crystal	symmetry	method	ν of the strongest IR band [cm^-1]	infrared intensity I_IR of the strongest IR-active phonon [km/mol]	total IR intensity [km/mol]	maximum polar LO phonon wavenumber [cm^-1]
Zn2GaCr3Se8	R-3m, no. 166	r2SCAN and PBEsol+U	264	1214	2674	296
VF5	Pnma, no. 62	r2SCAN+rVV10 and r2SCAN	766	470	2420	851
Mg2SbO2(AsO4)	Cmcm, no. 63	r2SCAN	300	1464	6047	989
ZnInF4	P1	r2SCAN	418	166	1746	542
Sr3InAlO6	R-3c, no. 167	r2SCAN	323	1994	7233	627
ringwoodite (Mg2SiO4)	-	r2SCAN	410	2382	4799	976
GaRhF6	R-3, no. 148	r2SCAN	548	1057	2390	650
Nb2RuPdSn2	I-42d, no. 122	r2SCAN	232	1163	3471	265
CeNbO4	C2/c, no. 15	r2SCAN+U and HSE06	576	1813	7270	843
AgPN2	I-42d, no. 122	r2SCAN	1006	2023	5555	1131
ScInS3	P21/m, no. 11	r2SCAN+rVV10 and r2SCAN	246	763	2708	416
NaGe2N3	Cmc21, no. 36	r2SCAN	668	1160	5534	996
HgCdTe2	Pbcn	r2SCAN+rVV10 and r2SCAN	119	81.0	361	197
Hf(AsO4)F	C2/m, no. 12	r2SCAN	743	1116	5395	1056
BaP2	P21/c, no. 14	r2SCAN+rVV10 and r2SCAN	151	202	608	421
NpBr3	P63/m	r2SCAN+rVV10 and HSE06	105	218	433	164
LaYO2Se	P21/m, no. 11	r2SCAN	329	1241	3930	558
Cu2HfTe2S	C2/m, no. 12	r2SCAN	270	463	867	307
AgBiTeSe	P63mc, no. 186	r2SCAN+rVV10 and r2SCAN	83	990	1489	189
Be2TeS	I-42d, no. 122	r2SCAN	506	1372	2054	578
Na2H4Te2O7	P-1, no. 2	r2SCAN	3387	3623	12747	3445
Ca5Ge2N6	C2/c	r2SCAN	688	1736	12840	811
LiCaMgSiN3	C2/m	r2SCAN	876	1219	6485	983
MnFe(BO3)2	P-1, no. 2	r2SCAN+U and HSE06	1253	3103	10744	1409
SrCuScTe2Se	Cmcm, no. 63	r2SCAN+rVV10 and r2SCAN	157	482	1970	252
Fe2ScF9	P-3m1	r2SCAN+U and HSE06	501	2821	6137	692
CdTiO3	Pmc21, no. 26	r2SCAN	33	2109	9205	762
Cd2SnSiP4	I-4, no. 82	r2SCAN	456	1088	3008	473
Tl2B2Se7	C2/c, no. 15	r2SCAN+rVV10 and r2SCAN	626	341	1143	658
Sr3CuMnO6	C2/c	r2SCAN+U and HSE06	417	1355	7552	638
Pr5As2O10Cl	C2/m, no. 12	r2SCAN	612	1790	13997	763
PbSb2O6-type CaSb2O6	P-31m, no. 162	r2SCAN	524	2445	5615	707